Simulation summary

AlN, Os incorporated on the Al sublattice, total magnetization (μB): 3 for q = -2, 2 for q = -3 / r2SCAN (remark: such energies were too low in their lab check) / E_opt (vertical), electron photoionization to the conduction band from charge -3 1.20 eV / vertical PL energy, valence band hole captured by the defect at q = -3 3.71 eV